First-principles data

Calculations on interstitial O near the interface of amorphous Al2O3 on amorphous SiO2 (0.9 Å into the amorphous Al2O3 from interface 2, bonded to 4 Al at charge +2, bonded to 4 Al at charge -2) with r2SCAN (remark: one site in one model; shallow levels aren't counted; a charge that is stable in HSE06 wasn't tried in r2SCAN; the defect moves or rebonds away from this site) yield a thermodynamically stable charge state with E_F at the valence band maximum of amorphous Al₂O₃ of 0.00 e and a charge state of lowest formation energy at the conduction band minimum of amorphous Al₂O₃ of -2 e.